Calculated properties

| Compound | Space group | System | Theory | Remark | Result |
|---|---|---|---|---|---|
| monoclinic HfO2 | P21/c | Au on Hf's site, charge 0, spin 1/2, about C1 symmetry, nucleus: O with 2 Hf at 2.07 to 2.10 Å and 1 O at 2.36 Å, with the most spin | r²SCAN on HSE06 geometries | this charge is never the stable one; in a test radical the isotropic part was over 25% off the all-electron value | isotropic ¹⁷O hyperfine coupling a -88.9 MHz; axial ¹⁷O hyperfine coupling b (A∥ = a + 2b) -111 MHz |
| surface reaction CH$_2$CH$_2$OH_ads → CH$_2$CHOH_ads + H_ads on single-crystal Rh(111) | - | - | rev-vdW-DF2 | - | C-H distance in the transition state (breaking bond) 1.50 Å; magnitude of the transition state's imaginary frequency (rigid slab) 827 cm-1; net Bader charge on the adsorbate in the transition state -0.06 e; zero-point correction to the forward barrier -0.16 eV |
| *CH$_3$C(C)CC(CH$_2$)CH$_2$ + *O → *CH$_3$C(C)CC(CH)CH$_2$ + *OH on Ru(10$\bar{1}$5) | - | - | RPBE//rev-vdW-DF2 | not checked against measurements | reaction energy (each species adsorbed separately) 0.35 eV |
| a-InGaO (In:Ga = 2:1) | - | O atom (bonded to 4 In at 2.03 to 2.37 Å), undefected host, quenched structure no. 2 | HSE06 on r²SCAN geometries | such values missed their lab check; a learned potential made the glass | quadrupole coupling C_Q of ¹⁷O 2.95 MHz |
| gas-phase dissociation Sn(iPr) → Sn + iPr | - | - | B2GP-PLYP-D3(BJ)//ωB97X-D3(BJ) | not checked against measurements; an atom's spin-orbit lowering may be too small | bond dissociation energy at 0 K 1.88 eV |
| h-BN-like AlN with 12.5% Zr and 4.17% compensating vacancies on the cation sublattice, constrained to be planar | - | σ = 0, single SQS configuration, Al$_{40}$Zr$_6$N$_{48}$ | r²SCAN+rVV10 | the same calculation in HSE06 missed its lab check | computed band gap (counting any defect levels) 2.56 eV |
| Si–N bond cleavage in SiF$_3$-NH$_2$ (silicon nitride cluster model) via acid hydrolysis with aqueous H$_3$O⁺ | - | with 3 extra explicit water molecules and 1 M etchant, via an associative route | r²SCAN-D4/SMD//B3LYP-D4 | this method missed its lab check; probably too high, as the hydronium must stay beside the bond | Gibbs energy of the product complex relative to the separated reactants (25 °C) -65.3 kJ/mol |
| a-InGaZnO$_4$ (cooling rate 3 K/ps) | - | O atom (bonded to 1 In and 2 Ga; to 2 In and 2 Ga without the defect; 3.23 Å from the defect) at an O vacancy holding two H (charge +2; as one H on metal and a hydroxyl; the missing O was bonded to 3 Ga; nearest metals Ga at 1.6 Å, Ga at 2.1 Å, Ga at 2.7 Å, Ga at 2.9 Å and In at 3.4 Å) | r²SCAN | not checked against measurements; a learned potential made the glass; includes a lasting rearrangement of the glass; without the cell's charged background, about 0.2 eV higher per unit of positive charge; with the core hole its sign may differ | initial-state O 1s binding-energy shift (relative to its element's mean in the defect-free film) 0.63 eV; initial-state O 1s binding-energy shift (relative to the same atom without the defect) -0.09 eV |
| surface reaction HCOO_ads → HCO_ads + O_ads on single-crystal Mo(321) | - | - | RPBE//rev-vdW-DF2 | not checked against measurements | reaction energy (each species adsorbed separately) -0.81 eV |
| hydroxylated α-Al$_2$O$_3$(0001) surface with 15.3 bridging OH groups per nm² | - | band of the bend of OH bonded to two Al (the 4th highest in wavenumber of 5 such; one mode per cell) at the reacting site after the step O-H* + MoCl5 → O-MoCl4* + HCl, 1.4 nm² supercell | GGA-PBEsol | not checked against measurements; the product may have lower forms | infrared intensity (per cell, field normal to the surface) 16 km/mol |
| amorphous In-Ga-Zn oxide (In:Ga:Zn = 3:1:1) | - | O atom (bonded to 1 In and 3 Zn; 3.60 Å from the defect) at an O vacancy holding one H (charge -1; as H on metal; the missing O was bonded to 2 In and 2 Zn; nearest metals Ga at 1.6 Å, In at 1.6 Å, Zn at 2.1 Å, Ga at 3.2 Å and Zn at 3.4 Å) | r²SCAN | such values missed their lab check; a learned potential made the glass; it may ionize in a larger cell; metals trap two of the electrons, and in HSE06 such forms are almost never as stable as charge +1; the sign means little, as η is near 1 | quadrupole coupling C_Q of ¹⁷O -0.91 MHz; field-gradient asymmetry η 0.98 |
| TiSi2 | Fddd | Mg migration by the vacancy mechanism, on Si's site, paired with a vacancy of Si, axes a < b < c, rich limits set by the pure elements or spontaneous vacancies, ignoring other compounds | PBEsol on r²SCAN geometries | the same calculation in r2SCAN missed its lab check; diffusion in real samples may be far faster | activation energy of diffusion with equilibrium vacancies (Ti-rich) 2.57 eV; activation energy of diffusion with equilibrium vacancies (Si-rich) 3.57 eV |